First-principles data

r2SCAN+rVV10 run on PrBr2 (R3m) finished: site-projected moment m(Pr), neglecting 4f moments = 0.34 μ_B
DFT-r2SCAN run on SrCa6La (C2/m) finished: DOS at EF = 0.90 per eV per atom
DFT-r2SCAN run on Sc4TiCu5 (P4/mmm) finished: interband ε2 at 3 eV = 8.2, interband ε2 at 5 eV = 7.9
DFT-r2SCAN run on ZrAl2 (P63/mmc) finished: real dielectric function ε1(633 nm) = 2.9, ε″(633 nm) = 28